Calculated properties

The (100) surface of Ti2W2CN [I-4m2] (4.2 Å film) was studied in DFT-HSE06, where its computed band gap equals 0.00 eV.
Within DFT-HSE06, ullmannite-type IrSbSe [P213] is found to have a computed band gap of 1.94 eV.
Within DFT-HSE06, the (100) facet of CoHfGe [Pnma] (slab thickness = 16.0 Å) is found to have a computed band gap of 0.00 eV.
Within DFT-PBEsol, the (111) facet of Pt3Ir [Pm-3m] (slab thickness = 13.5 Å) is found to have a computed band gap of 0.00 eV.